Simulation summary

1. C1 Sn1 (R3m): DFT (PBEsol) lowest optical phonon at the zone centre (negative if imaginary) 13.13 cm⁻¹
2. B1 In2 N6 Sc3 (Pm): MACE-MPA-0+D3(BJ) (machine-learned potential) lowest optical phonon at the zone centre (negative if imaginary) -403.0 cm⁻¹
3. Cu2 Pd1 Zn2 (R-3m): PET-OMat-S (machine-learned potential) lowest optical phonon at the zone centre (negative if imaginary) 114.3 cm⁻¹
4. Ag8 Ni1 (I4/mmm): PET-OMat-S (machine-learned potential) lowest optical phonon at the zone centre (negative if imaginary) 78.39 cm⁻¹
5. Ge2 S6 Se4 Sn3 (P3m1): PET-OMat-S+D3(BJ) (machine-learned potential) lowest optical phonon at the zone centre (negative if imaginary) 14.99 cm⁻¹
6. Ti2Pd4Ni2B (I4/mmm): DFT (PBEsol) lowest optical phonon at the zone centre (negative if imaginary) 27.25 cm⁻¹
7. Mn4 Nb1 W1 (P-3m1): DFT (PBEsol) lowest optical phonon at the zone centre (negative if imaginary) 91.12 cm⁻¹
8. hcp Ru (P63/mmc): EAM (force field) lowest optical phonon at the zone centre (negative if imaginary) 159.4 cm⁻¹
9. As4 W1 (C2/c): DFT (PBEsol) lowest optical phonon at the zone centre (negative if imaginary) 84.43 cm⁻¹
10. As1 Bi3 Se2 Te4 (Imm2): PET-MAD-S 1.6 (machine-learned potential) lowest optical phonon at the zone centre (negative if imaginary) -40.53 cm⁻¹
11. Co1 Pd5 Pt2 (I4/mmm): MACE-MPA-0 (machine-learned potential) lowest optical phonon at the zone centre (negative if imaginary) 89.59 cm⁻¹
12. Fe3 Ga1 Zn2 (P4/mmm): DFT (r2SCAN) lowest optical phonon at the zone centre (negative if imaginary) 115.9 cm⁻¹
13. Mg1 O6 Sb2 (C2/m): DFT (PBEsol) lowest optical phonon at the zone centre (negative if imaginary) -44.80 cm⁻¹, onset of strong absorption (10 per μm) 3.242 eV, reflectance at 589 nm 14.92 %, refractive index at 589 nm 2.253, extinction coefficient at 589 nm 0.103, refractive index at 193 nm 2.225; vs measured: Mg1 O6 Sb2 (bystromite, P42/mnm): refractive index 1.885 (at 589 nm)
14. B1 Ga1 N2 (R3m): PET-OMAD-S (machine-learned potential) lowest optical phonon at the zone centre (negative if imaginary) 260.7 cm⁻¹
15. Cu1 Ni3 P4 Sr2 (P-4m2): PET-OMat-S (machine-learned potential) lowest optical phonon at the zone centre (negative if imaginary) 101.0 cm⁻¹
16. Co1 Ni4 Pd4 (I4/mmm): EAM (force field) lowest optical phonon at the zone centre (negative if imaginary) 99.70 cm⁻¹